{"compound": "cubic Y₂O₃", "space_group": "Ia3̄", "system": "vanadium-on-Y substitution, charge +2, on the Y site with 6 O at 2.25 to 2.33 Å, atom: Y with 6 O at 2.21 to 2.54 Å, 4.0 Å from the defect", "method": "DFT-r2SCAN", "Bader charge of Y (ground state) [e]": 2.20, "change in the Bader charge of Y (from the perfect crystal) [e]": 0.00}